Crystal; Symmetry; Theory; Result
Ti2SnAsTe2; P-4m2; GAM; N(E) within ~0.4 eV of E_F 0.684 states/eV per atom
Ba2Ga2AlSi; #115; r2SCAN+D3(BJ); N(E) within ~0.4 eV of E_F 0.351 states/eV per atom
YZnNiGe2; #22; WC; N(E) within ~0.4 eV of E_F 0.250 states/eV per atom
TiNbTa4C6; #12; TM; "N(E) within ~0.4 eV of E_F 0.311 states/eV per atom; ΔH_mix relative to TiTa2C3 (Immm) and NbTa2C3 (Immm) -2.977 meV atom⁻¹"